Simulation summary

- Li2PdI6 (space group I4/mmm, no. 139): LDA volume 31.7 Å³ per atom